First-principles data

formula, system, method, remark, reacting H-Cl distance at the transition state [Å], reacting Hf-O distance at the transition state [Å], reacting O-H distance at the transition state (shortest of 3) [Å], reacting O-H distance at the transition state (longest of 3) [Å], reacting Hf-Cl distance at the transition state [Å]
amorphous HfO2 with 6.7 OH per nm², "reaction O-H* + HfCl4 → O-HfCl3* + HCl at a full inhibitor layer of 3-hexyne (bound by hexyne + H* → C6H11*; 2.5 per nm²), less one molecule per cell,, 1.19 nm² cell", r2SCAN+rVV10, one patch of a glass that a learned potential made, 1.47, 1.97, 0.97, 4.31, 3.06